{"compound": "A7 Sb", "system": "substitutional Au impurity (Au_Sb), 3.12% Au-doped", "method": "optB88-vdW", "average DOS within approximately ±0.4 eV of the Fermi level [states/eV per atom]": 0.291}
{"compound": "BaInAs", "space_group": "Pnma", "method": "HSE06", "average DOS within approximately ±0.4 eV of the Fermi level [states/eV per atom]": 0.152}
{"compound": "tetragonal intermetallic Ag5Cu2", "space_group": "I4/mmm", "system": "Li at the Ag position (Li_Ag) (site 3 of 3), substitution level 1/25", "method": "optPBE-vdW", "average DOS within approximately ±0.4 eV of the Fermi level [states/eV per atom]": 0.279}
{"compound": "monoclinic intermetallic Co5Al6", "space_group": "C2/m", "method": "vdW-DF3-opt2", "average DOS within approximately ±0.4 eV of the Fermi level [states/eV per atom]": 0.458}
{"compound": "cubic ScVF6 (scandium vanadium fluoride)", "space_group": "Fm-3m", "system": "neutral vacant F site (Va_F), 32-atom supercell", "method": "r2SCAN", "remark": "doubtful: the run may have ended in a false, metastable or unconverged electronic or spin state", "average DOS within approximately ±0.4 eV of the Fermi level [states/eV per atom]": 0.239, "DOS spin polarization near EF [%]": 100}
{"compound": "rhombohedral Mo3N2 (molybdenum nitride)", "space_group": "R-3m", "method": "LDA", "average DOS within approximately ±0.4 eV of the Fermi level [states/eV per atom]": 0.540}
{"compound": "hexagonal TiB2", "system": "S at the B position (S_B), substitution level 1/16", "method": "PBEsol", "average DOS within approximately ±0.4 eV of the Fermi level [states/eV per atom]": 0.264}
{"compound": "cubic intermetallic Ni4AgIn", "space_group": "F-43m", "method": "AM05", "remark": "not the ground state; doubtful", "average DOS within approximately ±0.4 eV of the Fermi level [states/eV per atom]": 1.077}
{"compound": "CrPd5P", "space_group": "P4/mmm", "system": "neutral Cr vacancy, 28-atom cell", "method": "MS-PBEl", "average DOS within approximately ±0.4 eV of the Fermi level [states/eV per atom]": 0.551, "DOS spin polarization near EF [%]": 49.12, "total magnetic moment per cell [μB]": 9.128, "largest single-site spin moment (m_max) [μB]": 3.214}
{"compound": "zircon-type CrLuO4", "system": "neutral vacant O site (Va_O), 36-atom supercell", "method": "PBEsol", "average DOS within approximately ±0.4 eV of the Fermi level [states/eV per atom]": 0.410, "DOS spin polarization near EF [%]": 95.46, "total magnetic moment per cell [μB]": 8, "largest single-site spin moment (m_max) [μB]": 1.811}
{"compound": "D022 Al3Ta", "system": "Li at the Al position (Li_Al) (site 1 of 2), substitution level 1/27", "method": "r2SCAN", "average DOS within approximately ±0.4 eV of the Fermi level [states/eV per atom]": 0.229}
{"compound": "tetragonal intermetallic Co3NiAl4", "space_group": "P4/mmm", "method": "r2SCAN", "average DOS within approximately ±0.4 eV of the Fermi level [states/eV per atom]": 0.362, "DOS spin polarization near EF [%]": 20.33, "largest single-site spin moment (m_max) [μB]": 0.566}